In1 Sb1 Se1 (Pm, #6); a photodiode's simulation (drift-diffusion, with HSE06's gap and carriers and r2SCAN+rVV10's spectrum); bandwidth-efficiency product 0.00 GHz; quantum efficiency at a wavelength of 850 nm 0.00 %
Sr2ZnGe2OS6 (P-421m); a photodiode's simulation (drift-diffusion, with HSE06's gap and AMSET on r2SCAN's bands); bandwidth-efficiency product 0.00 GHz; quantum efficiency at a wavelength of 355 nm 0.00 %
scheelite-type BaWO₄; a photodiode's simulation (drift-diffusion, with HSE06's gap and AMSET on r2SCAN's bands); bandwidth-efficiency product 0.00 GHz; quantum efficiency at a wavelength of 248 nm 0.00 %
K2 Se4 W1 (Pnma, #62); a photodiode's simulation (drift-diffusion, with HSE06's gap and carriers and r2SCAN+rVV10's spectrum); bandwidth-efficiency product 0.00 GHz
Al3 B1 C3 (P6₃/mmc, #194); a photodiode's simulation (drift-diffusion, with HSE06's gap and AMSET on r2SCAN's bands); bandwidth-efficiency product 0.00 GHz; quantum efficiency at a wavelength of 670 nm 0.00 %
Be1 P4 Si2 Zn1 (I4̄, #82); a photodiode's simulation (drift-diffusion, with HSE06's gap and carriers and r2SCAN's spectrum); bandwidth-efficiency product 0.00 GHz; quantum efficiency at a wavelength of 940 nm 0.00 %
H2 O2 Sr1 (Pnma, #62); a photodiode's simulation (drift-diffusion, with HSE06's gap and AMSET on r2SCAN's bands); bandwidth-efficiency product 0.00 GHz; quantum efficiency at a wavelength of 670 nm 0.00 %
Cu2 Hg1 S4 Si1 (Pmn2₁, #31); a photodiode's simulation (drift-diffusion, with HSE06's gap and carriers and r2SCAN's spectrum); bandwidth-efficiency product 0.00 GHz; quantum efficiency at a wavelength of 980 nm 0.00 %
B6 Ba3 O16 Si2 (P1̄, #2); a photodiode's simulation (drift-diffusion, with HSE06's gap and AMSET on r2SCAN's bands); bandwidth-efficiency product 0.00 GHz; quantum efficiency at a wavelength of 430 nm 0.00 %
Os1 Sb1 Se1 (P2₁/c, #14); a photodiode's simulation (drift-diffusion, with HSE06's gap and AMSET on r2SCAN's bands); bandwidth-efficiency product 0.00 GHz; quantum efficiency at a wavelength of 780 nm 0.00 %
monoclinic ScOF; a photodiode's simulation (drift-diffusion, with HSE06's gap and AMSET on r2SCAN's bands); bandwidth-efficiency product 0.00 GHz; quantum efficiency at a wavelength of 193 nm 0.00 %
chalcopyrite MgSiAs₂; a photodiode's simulation (drift-diffusion, with HSE06's gap and carriers and r2SCAN's spectrum); bandwidth-efficiency product 0.00 GHz; quantum efficiency at a wavelength of 940 nm 0.00 %
Ge3 Pb1 Se4 (Pm, #6); a photodiode's simulation (drift-diffusion, with HSE06's gap and carriers and r2SCAN+rVV10's spectrum); bandwidth-efficiency product 0.00 GHz; quantum efficiency at a wavelength of 980 nm 0.00 %
Br1 F1 Ge1 (Pnma, #62); a photodiode's simulation (drift-diffusion, with HSE06's gap and AMSET on r2SCAN's bands); bandwidth-efficiency product 0.00 GHz; quantum efficiency at a wavelength of 355 nm 0.00 %
α-Y₂Si₂O₇; a photodiode's simulation (drift-diffusion, with HSE06's gap and AMSET on r2SCAN's bands); bandwidth-efficiency product 0.00 GHz; quantum efficiency at a wavelength of 193 nm 0.00 %
Ag1 Ga1 O4 Zn2 (I4̄2m, #121); a photodiode's simulation (drift-diffusion, with HSE06's gap and carriers and r2SCAN's spectrum); bandwidth-efficiency product 0.00 GHz; quantum efficiency at a wavelength of 980 nm 0.00 %